Sr$_{4}$Mg$_{4}$Si$_{3}$Ge (Pm) | revM06 (remark: doubtful: it includes the strain energy of another functional's geometry) | energy of mixing from SrMgSi and SrMgGe in the Pnma structure 0.087 meV/atom